{"compound": "L11 NiCu", "space_group": "#166", "system": "+1% biaxial strain in the (0001) plane", "method": "LDA", "remark": "doubtful", "net moment [μB per atom]": 0.00}
{"compound": "V5Mn5Si6", "space_group": "P31m", "system": "on the lattice of Nb5Mn5Si6", "method": "PBE", "net moment [μB per atom]": 0.77}
{"compound": "Fe2Mo", "space_group": "#194", "method": "PBE", "remark": "doubtful", "net moment [μB per atom]": 0.40}
{"compound": "GeFe2O4", "space_group": "#141", "method": "r2SCAN", "net moment [μB per atom]": 0.00}
{"compound": "Mn2FeTe3", "space_group": "#167", "system": "+3% biaxial strain in the (0001) plane, other dimensions held", "method": "PBEsol", "remark": "doubtful", "net moment [μB per atom]": 1.49}
{"compound": "CuScPCl", "space_group": "#160", "system": "on the lattice of CuScAsCl", "method": "r2SCAN+D3(BJ)-ATM", "net moment [μB per atom]": 0.11}
{"compound": "MnZrO3", "space_group": "R3c", "method": "LDA", "net moment [μB per atom]": 0.00}
{"compound": "Na3GdBr6", "space_group": "#146", "method": "LDA", "net moment [μB per atom]": 0.70}
{"compound": "FePtNi", "space_group": "#156", "system": "-2% biaxial strain in the (0001) plane", "method": "LDA", "net moment [μB per atom]": 1.18}
{"compound": "Fe4Co2PtNi", "space_group": "#38", "system": "-3.6% uniaxial strain along [100], other dimensions held", "method": "PBE", "net moment [μB per atom]": 1.87}
{"compound": "EuPdCdIn", "space_group": "#216", "method": "PBEsol", "net moment [μB per atom]": 1.72}
{"compound": "Ni3TeO6", "space_group": "#146", "system": "spins alternating (10-10) planes", "method": "PBE", "net moment [μB per atom]": 0.00}